Calculated properties

| formula | symmetry | functional | Poisson's ratio ν<sub>H</sub> in the Hill approximation | longitudinal wave velocity of the polycrystalline aggregate [km s⁻¹] | transverse sound velocity v<sub>t</sub> of the polycrystalline aggregate [km s⁻¹] | θ<sub>D</sub>^el [K] |
|---|---|---|---|---|---|---|
| Fr2MoAgBr6 | Fm-3m | optPBE-vdW | 0.326 | 2.652 | 1.346 | 138.8 |
| RuTi | R-3m | PET-OMAD-S (machine-learned potential) | 0.286 | 6.260 | 3.429 | 471.1 |